DFT results

Calculations on Sr2Pd4InSi3 (space group P-4m2) with r2SCAN meta-GGA yield a hyperbolic window width of 0.00 eV and an avg. Im ε<sub>inter</sub> for λ from 800 to 2500 nm of 38.
Calculations on Mg<sub>2</sub>Ag<sub>3</sub>Sn (space group P2/m, #10) with r2SCAN meta-GGA yield a hyperbolic window width of 0.00 eV and an avg. Im ε<sub>inter</sub> for λ from 800 to 2500 nm of 58.
With r2SCAN meta-GGA, we obtain for MgIn<sub>3</sub>Ga<sub>3</sub> (space group R-3, #148) a hyperbolic window width of 0.00 eV and an avg. Im ε<sub>inter</sub> for λ from 800 to 2500 nm of 106.
With r2SCAN meta-GGA, we obtain for CaZnAl (space group Imm2, #44) a hyperbolic window width of 0.00 eV and an avg. Im ε<sub>inter</sub> for λ from 800 to 2500 nm of 32.